Simulation summary

Within r2SCAN meta-GGA, Ni₂InAuSn₂ (P4̄m2, tetragonal) is found to have a volume of 18.8 Å³/atom.
Within optPBE-vdW, Na₂Hg₂TeSe (C2/m, monoclinic) is found to have a volume of 32.0 Å³/atom.